DFT results

compound  symmetry  method  remark  formation energy [eV/atom]
GaAlS3  C2/m  SevenNet-0 (machine-learned potential)  -  -0.8
ordered In0.5Al0.5N  P-6m2  PBE+D3(BJ)  doubtful: it includes the strain energy of another functional's geometry  -0.3
La3Pt2  R-3  BLYP  -  -1.1
C15 CaPd2  Fd-3m  GGA-PBEsol  -  -0.7
HgSnNAs  R3m  PET-OMAD-S (machine-learned potential)  -  0.4
AlLuO3  P3m1  MACE-MPA-0 (machine-learned potential)  -  -3.3
ScGaAl2O6  R3  GGA-PBEsol  doubtful: it includes the strain energy of another functional's geometry  -2.9
BiRuO3  R3m  LDA  doubtful: it includes the strain energy of another functional's geometry  -1.1
Sn2Te2SeS  Pm  r²SCAN  -  -0.2
Mo2SSe3  P3m1  LDA  doubtful: it includes the strain energy of another functional's geometry  -0.8
Pd4Au3Ag2In3  P-3m1  LDA  doubtful: it includes the strain energy of another functional's geometry  -0.3
W2MoO9  Cmmm  GGA-PBEsol  -  -2.1